Q: What does MACE-MPA-0 (machine-learned potential) give for tetragonal MgPtAl$_5$ (No. 123)?
A: The G$_{VRH}$ is 32.92 GPa, the aggregate Young's modulus Y (VRH) is 88.40 GPa, the second-order elastic constant C$_{11}$ is 164.4 GPa, the second-order elastic constant C$_{12}$ is 49.63 GPa, the second-order elastic constant C$_{13}$ is 78.64 GPa and the second-order elastic constant C$_{33}$ is 107.0 GPa.

Task: estimate the SevenNet-0 (machine-learned potential) result for rhombohedral LaRhH$_6$ (No. 166).
Answer: G$_{VRH}$ 19.88 GPa, aggregate Young's modulus Y (VRH) 53.70 GPa, second-order elastic constant C$_{11}$ 93.97 GPa, second-order elastic constant C$_{12}$ 53.92 GPa, second-order elastic constant C$_{13}$ 40.08 GPa and second-order elastic constant C$_{33}$ 85.22 GPa

Q: What does PET-OMAD-S (machine-learned potential) give for rhombohedral In$_4$Al$_3$N$_6$As (No. 160)?
A: The G$_{VRH}$ is 46.61 GPa, the aggregate Young's modulus Y (VRH) is 124.7 GPa, the second-order elastic constant C$_{11}$ is 194.7 GPa, the second-order elastic constant C$_{12}$ is 100.6 GPa, the second-order elastic constant C$_{13}$ is 78.70 GPa and the second-order elastic constant C$_{33}$ is 249.8 GPa.

Q: What does PBEsol give for trigonal CsGeSbBr$_6$ (No. 149)?
A: The G$_{VRH}$ is 3.66 GPa, the aggregate Young's modulus Y (VRH) is 9.97 GPa, the second-order elastic constant C$_{11}$ is 20.34 GPa, the second-order elastic constant C$_{12}$ is 12.60 GPa and the second-order elastic constant C$_{13}$ is 9.24 GPa.

Task: estimate the MACE-MPA-0 (machine-learned potential) result for trigonal BaSr$_2$As$_2$ (No. 164).
Answer: G$_{VRH}$ 16.22 GPa, aggregate Young's modulus Y (VRH) 41.56 GPa, second-order elastic constant C$_{11}$ 55.53 GPa, second-order elastic constant C$_{12}$ 26.12 GPa, second-order elastic constant C$_{13}$ 23.72 GPa and second-order elastic constant C$_{33}$ 35.31 GPa

Q: What does MACE-MPA-0 (machine-learned potential) give for InGaNAs (P3m1)?
A: The G$_{VRH}$ is 31.83 GPa, the aggregate Young's modulus Y (VRH) is 84.30 GPa, the second-order elastic constant C$_{11}$ is 121.0 GPa, the second-order elastic constant C$_{12}$ is 56.72 GPa, the second-order elastic constant C$_{13}$ is 56.69 GPa and the second-order elastic constant C$_{33}$ is 138.1 GPa.

Task: estimate the GAM result for tetragonal Cs$_4$RbAgO$_2$Te (No. 123).
Answer: G$_{VRH}$ 6.44 GPa, aggregate Young's modulus Y (VRH) 17.05 GPa, second-order elastic constant C$_{11}$ 26.96 GPa, second-order elastic constant C$_{12}$ 7.53 GPa, second-order elastic constant C$_{13}$ 11.08 GPa and second-order elastic constant C$_{33}$ 32.86 GPa

Q: What does MACE-MPA-0 (machine-learned potential) give for Be2Si2P3Sb (C2)?
A: The G$_{VRH}$ is 46.13 GPa, the aggregate Young's modulus Y (VRH) is 116.5 GPa, the highest phonon frequency at q = 0 for the cell used in the calculation is 526.9 cm-1, the VRH Poisson's ratio is 0.263, the polycrystalline P-wave velocity is 6.654 km s⁻¹ and the transverse acoustic velocity v$_T$ in polycrystalline form is 3.776 km s⁻¹.

Q: What does PET-OMAD-S (machine-learned potential) give for cubic Ti$_3$Ga (No. 223)?
A: The G$_{VRH}$ is 52.19 GPa, the aggregate Young's modulus Y (VRH) is 135.5 GPa, the second-order elastic constant C$_{11}$ is 201.8 GPa, the second-order elastic constant C$_{12}$ is 67.19 GPa, the second-order elastic constant C$_{44}$ is 43.98 GPa and the VRH Poisson's ratio is 0.298.

Task: estimate the PBEsol result for CoSnCl4F2 (P-1).
Answer: G$_{VRH}$ 21.43 GPa, aggregate Young's modulus Y (VRH) 52.17 GPa, highest phonon frequency at q = 0 for the cell used in the calculation 431.1 cm-1, largest local magnetic moment (spin contribution) 2.458 μ_B, mixing energy relative to CoSnF$_6$ and CoSnCl$_6$ in the R$\bar{3}$ structure 30.70 meV atom⁻¹ and VRH Poisson's ratio 0.217

Q: What does PET-MAD-S 1.6 (machine-learned potential) give for triclinic Zn$_2$PbSiSbP$_3$ (No. 1)?
A: The G$_{VRH}$ is 35.16 GPa, the aggregate Young's modulus Y (VRH) is 89.20 GPa, the VRH Poisson's ratio is 0.269, the polycrystalline P-wave velocity is 4.631 km s⁻¹, the transverse acoustic velocity v$_T$ in polycrystalline form is 2.605 km s⁻¹ and the Debye temperature from elastic constants is 302.3 K.

Task: estimate the Stillinger-Weber (force field) result for CdHg2ZnTe3S (Cm).
Answer: G$_{VRH}$ 19.21 GPa, aggregate Young's modulus Y (VRH) 51.06 GPa, highest phonon frequency at q = 0 for the cell used in the calculation 331.1 cm-1, mixing energy relative to CdHg$_2$ZnTe$_4$ and CdHg$_2$ZnS$_4$ in the Cm structure 19.52 meV atom⁻¹, VRH Poisson's ratio 0.329 and polycrystalline P-wave velocity 3.313 km s⁻¹